First-principles data

1. Be(NO3)2 in I-42d: HSE06 theoretical band gap 5.87 eV
2. Pd5S2 in C2/c: r2SCAN theoretical band gap 0.00 eV
3. Ir2Cu3Ge2 in Ibam, (110) surface: r2SCAN surface energy 1.27 J/m²
4. Ta2FeRu3Al2 in P-4m2: r2SCAN theoretical band gap 0.23 eV